Computed values

formula & space group & functional & result \\
\hline
Ag$_2$NaK$_3$Sb$_2$ & No. 6 & r²SCAN+rVV10 shifted to the HSE06 gap & long-wavelength refractive index 2.78; electronic dielectric constant 7.76; index of refraction at 589 nm 3.99; long-wavelength birefringence 0.534; Δn(589 nm) 1.594; photon energy at which the direct absorption coefficient reaches 1 μm⁻¹ 1.92 eV \\
Li2HgPuCl8 & P2/m & r²SCAN+rVV10 shifted to the HSE06 gap & long-wavelength refractive index 1.91; electronic dielectric constant 3.66; index of refraction at 589 nm 2.01; long-wavelength birefringence 0.137; Δn(589 nm) 0.210; photon energy at which the direct absorption coefficient reaches 1 μm⁻¹ 2.29 eV \\
Sr2CaPbS4 & P2/m & r²SCAN+rVV10 shifted to the HSE06 gap & long-wavelength refractive index 2.36; electronic dielectric constant 5.57; index of refraction at 589 nm 2.49; long-wavelength birefringence 0.025; Δn(589 nm) 0.031; Abbe coefficient 14 \\
ZrZnBi$_2$O$_6$ & No. 146 & r²SCAN shifted to the HSE06 gap & long-wavelength refractive index 2.29; electronic dielectric constant 5.25; index of refraction at 589 nm 2.37; long-wavelength birefringence 0.063; Δn(589 nm) 0.077; Abbe coefficient 22 \\
Y$_2$PrCs$_3$Se$_6$ & No. 12 & r²SCAN+rVV10 shifted to the HSE06 gap & long-wavelength refractive index 2.27; electronic dielectric constant 5.16; index of refraction at 589 nm 2.42; long-wavelength birefringence 0.074; Δn(589 nm) 0.104; Abbe coefficient 11 \\
C18H14N4O2 & P-1 & r²SCAN+rVV10 shifted to the HSE06 gap & long-wavelength refractive index 1.88; electronic dielectric constant 3.54; index of refraction at 589 nm 1.96; long-wavelength birefringence 0.534; Δn(589 nm) 0.653; Abbe coefficient 13 \\
Pb$_2$Fe(CN)$_6$ (lead(II) ferrocyanide) & No. 147 & r²SCAN+rVV10 shifted to the HSE06 gap & long-wavelength refractive index 2.00; electronic dielectric constant 4.01; index of refraction at 589 nm 2.06; long-wavelength birefringence 0.089; Δn(589 nm) 0.097; Abbe coefficient 26 \\
PbTl$_2$I$_2$Cl$_2$ & No. 139 & r²SCAN shifted to the HSE06 gap + SOC & long-wavelength refractive index 2.34; electronic dielectric constant 5.46; index of refraction at 589 nm 2.68; long-wavelength birefringence 0.310; Δn(589 nm) 0.403; photon energy at which the direct absorption coefficient reaches 1 μm⁻¹ 2.03 eV \\